Computed values

intermetallic Y3Co3Sn in Cmcm was studied in DFT-LDA, where its magnetic moment equals 0.2 Bohr magnetons per atom.

Within MACE-MPA-0 (machine-learned potential), Ta5Au3 in P4/mmm (on the lattice of Zr5Au3) is found to have an elastic modulus C11 of 75.39 GPa, an elastic modulus C12 of 67.04 GPa, an elastic modulus C13 of 87.88 GPa, an elastic modulus C33 of 70.48 GPa and an elastic modulus C44 of -98.09 GPa.

Within r2SCAN+D3(BJ), In2SnI6 in R3 is found to have a formation energy from the elements of -0.8 eV/atom.

intermetallic Ru7Ga3 in C2/m was studied in GGA-PBEsol, where its B_0 equals 258 GPa.

Within PBEsol+D3(BJ), Al5BNP3As2 in Pm is found to have a V/N of 17 Å3/atom.

C12H12Cl4N2Pt in P-1 was studied in r2SCAN+rVV10, where its calculated energy gap equals 1.1 eV.

CaZn7O12 (calcium zinc oxide) in Im-3 was studied in r²SCAN (remark: doubtful: it includes the strain energy of another functional's geometry), where its formation energy from the elements equals -1.1 eV/atom.

Rb2InH5 (rubidium indium hydride) in P4/mmm was studied in GGA-PBEsol, where its formation energy from the elements equals -0.1 eV/atom.

Within r2SCAN+D3(BJ), CaLi4P2 (calcium lithium phosphide) in Cmmm (remark: doubtful) is found to have a cell length b of 14.99 Å.

Within r²SCAN, CuSn2Sb3 (copper tin antimonide) in Cc (2 GPa) is found to have a unit-cell edge length a of 7.671 Å, a cell length b of 13.26 Å, a length of lattice vector c of 7.663 Å, a ρ_calc of 6.029 g/cc, a nearest-neighbor distance averaged over all atoms of 2.604 Å and a shortest center-to-vertex distance in the Sb coordination polyhedron of 2.495 Å.

Within GGA-PBEsol, Fe9Co2Pt in P4/mmm is found to have a V/N of 12 Å3/atom.

MgBeSnPbAs4 in C2 was studied in GW (G0W0@r2SCAN) (remark: doubtful), where its calculated energy gap equals 0.5 eV.

Within r²SCAN, Ba2SrTi3O9 (barium strontium titanium oxide) in Cm (under +1.5% shear between [001] and [100]) is found to have an E_strained − E_unstrained of 1.043 meV per atom and a shearing stress of 1.749 GPa.

intermetallic Zr4PtGa in I422 was studied in GGA-PBEsol, where its V/N equals 20 Å3/atom.

YSc2AlN4 (yttrium scandium aluminum nitride) in C2/m (+2% isotropic strain within the (010) plane) was studied in r²SCAN, where its harmonic average of the effective mass of holes over crystal directions equals 0.417 mₑ, its E_strained − E_unstrained equals 11.89 meV per atom and its mean in-plane stress (negative in compression) equals 8.255 GPa.

Within HSE06+BSE, LuSbO4 in I41/a is found to have a refractive index at 589 nm including excitonic effects of 2.087.

intermetallic Ca2Ir4ZnSn3 in P-4m2 was studied in GGA-PBEsol, where its V/N equals 20 Å3/atom.

Within PET-OMat-S (machine-learned potential), LuPd5Ge2 (lutetium palladium germanide) in Immm is found to have a formation energy from the elements of -0.6 eV/atom.

beta-plutonium(III) oxide (ε_[11-20] = +3.6%, uniaxial) was studied in r²SCAN, where its magnetic moment equals 2.0 Bohr magnetons per atom.

Within MVS, Ba2AgAu4Sb3 (barium silver gold antimonide) in P-4m2 (ε_[110] = +1.5%, uniaxial) is found to have a density of electronic states g(E) within roughly 0.2 eV on either side of the Fermi level of 0.257 states/eV per atom.

NbMnSb (niobium manganese antimonide) in P4/nmm was studied in GGA-PBEsol, where its density of electronic states g(E) within roughly 0.2 eV on either side of the Fermi level equals 0.834 states/eV per atom.

HfZr2Ru4Ge2Si2 in Immm was studied in BLYP (remark: doubtful: it includes the strain energy of another functional's geometry), where its formation energy from the elements equals -0.5 eV/atom.

silver(I) tricyanomethanide in Ima2 was studied in r2SCAN+D3(BJ), where its harmonic average of the effective mass of holes over crystal directions equals 2.079 mₑ.

intermetallic Ti2Nb3Ni5 in P4/mmm was studied in PBEsol+SOC, where its density of electronic states g(E) within roughly 0.2 eV on either side of the Fermi level equals 1.051 states/eV per atom.

Y2InC (yttrium indium carbide) in P6_3/mmc was studied in GGA-PBEsol, where its V/N equals 22 Å3/atom.

intermetallic PtPd2Cu9 in I4/mmm (I4/mmm ordering, 67% unlike pairs) was studied in N12, where its density of electronic states g(E) within roughly 0.4 eV on either side of the Fermi level equals 0.329 states/eV per atom.

Within rVV10, Pb7SiC4 in P3m1 (at 2 GPa) is found to have a density of electronic states g(E) within roughly 0.4 eV on either side of the Fermi level of 0.351 states/eV per atom.

LiAuH2S2 in Pm was studied in optB86b-vdW, where its calculated lowest direct band-gap energy E_dir equals 0.735 eV.

FeTi2Ga2 in P4/mbm (-3% biaxial strain in the (001) plane) was studied in r²SCAN (remark: doubtful), where its V/N equals 15 Å3/atom.

Within HSE, orthorhombic Ag3Sn (+2% isotropic strain within the (100) plane) is found to have a calculated energy gap of 0.0 eV. As measured, unstrained Ag3Sn (Pmmn) has a band gap of 0 eV (a metal, no gap).

Within HISS, intermetallic In7Pb5 in Pmm2 (+2.25% (001) biaxial strain, out-of-plane dimension fixed) (remark: doubtful) is found to have an E_strained − E_unstrained of 7.798 meV per atom.

CrPtF6 (chromium platinum fluoride) in P-1 (antiferromagnetic order between adjacent (100) planes) was studied in HISS, where its max. atomic spin moment m_s equals 2.561 μB.